With OFR2, we obtain for Sb1 Ti3 (Cmcm) (remark: doubtful: it includes the strain energy of another functional's geometry) an E_f of -0.38 eV/atom.